Calculated properties

Si2N2O, recoiling N atom, sinoite structure, axes c < b < a, bonded to 3 Si, 200-atom cell at 0 K, kicked along [-0.82 0.89 1], 38° from pointing at a bonded neighbour, on a line that passes 1.0 Å from the O atom 2.5 Å ahead, one trajectory after a recoil of 20.6 eV by r2SCAN molecular dynamics => time of the highest potential energy 48.0 fs, distance of the struck atom from its site (at the highest potential energy) 3.08 Å, closest N-N approach in the cell 1.42 Å, closest N-O approach in the cell 1.91 Å, closest N-Si approach in the cell 1.32 Å, closest O-O approach in the cell 2.79 Å